Within r2SCAN+rVV10, an Al atom (in C4H13AlNO; bonded to H, O and N, and to 3 O of the surface) of the adsorbed product of the step O-AlH2(NEtMe2)* + H2O → O-AlH(OH)(NEtMe2)* + H2 (earlier: AlH3(NEtMe2) binds at O-H and loses H as H2) on hydroxylated α-Al2O3(0001) surface with 15.3 bridging OH groups per nm² (adsorbed at an areal density of 0.73/nm²) (remark: the product may have lower forms) is found to have a bond length Al-H of 1.65 Å, a bond length Al-O of 1.85 Å, a bond length Al-N of 2.20 Å, a shortest bond length Al-O (to the surface) of 1.86 Å, a longest bond length Al-O (to the surface) of 2.10 Å and a height above the adsorbate-free surface's top heavy atom of 1.4 Å.